First-principles data

* FeLa<sub>2</sub>O<sub>6</sub>Sc (space group R-3): WC net moment 0.49 μB per atom
* Cd<sub>3</sub>MnTe<sub>4</sub> (space group Pmm2), (001) plane strained biaxially by +3%: r2SCAN+rVV10 net moment 0.00 μB per atom
* bismuth iron oxide (space group R3m): r2SCAN meta-GGA net moment 1.00 μB per atom [measured: BiFeO3 (perovskite): saturation moment per atom 0.01 μB (in a saturating field, 5 K, weak ferromagnetism of canted antiferromagnet, epitaxial film, SQUID magnetometry)]
* CaMnSn (space group P4/nmm): DFT (PBEsol) (remark: not the ground state) net moment 1.23 μB per atom